Computed values

Formula  Symmetry  Case  Method  Result
CaAs2  P21/m  (010) surface, 3.8 Å film  r2SCAN  surface energy σ 0.64 J m⁻²
Sn4GeS4Se6  No. 156  indium on the tin site (In(Sn)) (site 2 of 4), 1 in every 12 substituted  SCAN+rVV10  calculated electronic gap between occupied and empty levels 0.000 eV
IrPTe  No. 14  (001) slab, 12.1 Å thick film  N12-SX  calculated bandgap 0.60 eV
MoP2  No. 36  -  r2SCAN+rVV10  DOS within ~0.4 eV of E_F 0.159 states/eV per atom